Q: What does GGA-PBE give for TiMo₂ReS₈ (space group Pmm2) (remark: doubtful: it includes the strain energy of another functional's geometry)?
A: The E_form is -0.78 eV/atom.

Q: What does DFT-LDA give for SnSi₂Ge₃ (space group Imm2)?
A: The V/N is 22.8 A^3/atom.